C on O's site next to Ta on Hf's site in HfO2 [Pca21] (in its lowest form at each charge) was studied in HSE (remark: not checked against measurements), where its change in defect formation energy at -1.5% volumetric strain under hydrostatic deformation, charge state -3, Fermi level at the VBM equals 216 meV, its change in defect formation energy at +1.5% volumetric strain under hydrostatic deformation, charge state -3, Fermi level at the VBM equals -208 meV, its change in defect formation energy at -2% biaxial strain in the (001) plane for charge state -3, with the Fermi level at the VBM equals 97 meV, its change in defect formation energy at +2% biaxial strain in the (001) plane for charge state -3, with the Fermi level at the VBM equals -264 meV, its ΔEf (q = -3, EF = E_VBM) at -1% strain under uniaxial stress along [100] equals 1 meV and its ΔEf (q = -3, EF = E_VBM) at +1% strain under uniaxial stress along [100] equals -12 meV. Within ωB97M-V/SMD//B3LYP-D4 with no outer waters, [Au(NO3)(OH)]⁻ dissolved in water (linear, singlet, ligand bound by 1 O; ligand, in any protonation state: nitrate) is found to have a HOMO energy of -9.346 eV, a lowest unoccupied MO energy (orbital may be spatially diffuse) of 0.783 eV, a ΔE_solv (continuum model) of -215.7 kJ/mol and a dipole moment relative to the centre of mass of 4.68 D. the gas-phase protolysis NbH3Cp2 + HCl → NbH3CpCl + CpH was studied in r2SCAN-D4//ωB97X-D3(BJ) (remark: the same calculation in ωB97M-V missed its lab check on transition metals' reaction enthalpies), where its enthalpy of reaction at 298 K equals 72.4 kJ/mol. The band of the rock of SiH3 bonded to Si (mixed with the rock of SiH3 bonded to Ge; 2 modes per cell) at the reacting site after the step Si2H6(g) → SiH3* + SiH3* (at two bonded surface atoms (bare Si and bare Ge)) on otherwise H-covered Si(110) (1.3 nm² cell) was studied in r2SCAN+rVV10 (remark: not checked against measurements; the product may have lower forms), where its integrated IR absorption intensity per cell, polarised along the surface normal equals 0.7 km/mol. Within PBEsol on r2SCAN geometries, interstitial Cr in amorphous Si3N4 (charge +1, Fermi level at mid-gap, mean over cells' lowest sites) (remark: not checked against measurements; a learned potential made the glass; the guest binds to a flaw of the glass in some cells; the glass settled further in some cells; this method may prefer other sites) is found to have a solution energy referenced to bulk Cr of 1.55 eV and a solution energy relative to a free Cr atom of -3.19 eV. Zr-site Y adjacent to Hf-site Ta in HZO [Pc, monoclinic] (polar orthorhombic phase, Hf and Zr in alternate (001) planes, charge -1, spin 1/2, about C1 symmetry, nucleus: Zr with 7 O at 2.05 to 2.25 Å, 3.46 Å from the atom with the most spin) was studied in PBEsol on HSE06 geometries (remark: not checked against measurements; the sign means little, as η is near 1), where its quadrupolar coupling constant of ⁹¹Zr equals -15.9 MHz. An ordered monolayer of the amine C10H6F17N (R-NH2 → RNH2*, R = 1H,1H,2H,2H-perfluorodecyl) on α-Al2O3 (surface orientation (1-102), no adsorbates) (2.74 molecules per nm², 2 per cell) was studied in BEEF-vdW on rev-vdW-DF2 geometries (remark: this kind of calculation missed its lab check; such changes were mostly too negative), where its change in work function after coating, taken as the vacuum-level step with band bending neglected equals -1.39 eV. Mo-site Cr in molybdenum phosphide [P-6m2, hexagonal] (rich limits set by the pure elements or spontaneous vacancies, ignoring other compounds) was studied in optB86b-vdW on r2SCAN geometries (remark: not checked against measurements), where its defect formation energy of dissolved Cr, Mo-rich chemical potentials, bulk Cr reference equals 0.54 eV and its defect formation energy of dissolved Cr, P-rich chemical potentials, bulk Cr reference equals -0.83 eV. Within RPBE//rev-vdW-DF2, HfH(cyclo[CCHCHCHCH])Cl adsorbed on Hf/N-terminated HfN(100) (remark: the same calculation in rev-vdW-DF2 missed its lab check) is found to have a formation energy referenced to solid Hf and gas-phase CH4, HCl and H2 of 2.90 eV. A Ga atom (bonded to 4 O; 3.58 Å from the defect) at interstitial H (charge +1; as a hydroxyl; nearest metals Ga at 2.4 Å, Ga at 2.6 Å, Ga at 2.8 Å, In at 3.1 Å and Zn at 3.1 Å) in amorphous InGaZnO_x (In/Ga/Zn molar ratio 2/1/1) was studied in r²SCAN (remark: not checked against measurements; a learned potential made the glass; without the cell's charged background, about 0.2 eV higher per unit of positive charge; with the core hole its sign may differ), where its initial-state Ga 1s core-level binding energy shift relative to the Ga average in the defect-free film equals 0.14 eV and its initial-state Ga 1s core-level binding energy shift relative to the same atom in the defect-free structure equals 0.04 eV. An O atom (neighbours Ga at 1.84 Å (which has 4 O), Zn at 1.99 Å (5 O), Zn at 1.99 Å (4 O), Zn at 2.11 Å (5 O)) in amorphous Ga-Zn oxide (Ga:Zn = 1:5) (defect-free, quenched sample 3, 1 eV broadening, energy scale calibrated to ZnO's measured peak) was studied in LAK with a full core hole on r2SCAN geometries (remark: not checked against measurements; a learned potential made the glass), where its cross section at the 1st of 3 maxima in the O K-edge NEXAFS spectrum equals 1.04 Mb, its peak absorption cross section at the oxygen K edge (2nd peak out of 3) equals 0.61 Mb and its O K-edge XANES intensity at the top of peak 3 of 3 (as a cross section) equals 0.31 Mb. a •N≡Ga3 dangling bond with an added F, near the interface of SiO2 on polar-face GaN (1.1 Å into the GaN from interface 2, the N face, (000-1), of GaN against SiO2) was studied in TASK (remark: one site in one model; shallow levels aren't counted; a lower structure may be missing; the passivant doesn't stay bonded at the defect; the defect moves or rebonds away from this site; the carrier is trapped on other atoms nearby), where its stable charge state at the VBM of GaN equals 1 e and its favored charge state under n-type-limit conditions, EF = EC of GaN equals -2 e.